formula & space group & system & theory & volume per atom [Å³ per atom] \\
\hline
HfZrCoNi & Amm2, No. 38 & biaxial ε_∥ = +2%, (001) plane & PBEsol & 16 \\
Zr3Pt2 & P-3m1, No. 164 & - & HSE06 & 22 \\
Y2NiCu & Amm2 & - & PBEsol & 20 \\
Zr2N2O & I4/mmm, No. 139 & - & SCAN+rVV10 & 18 \\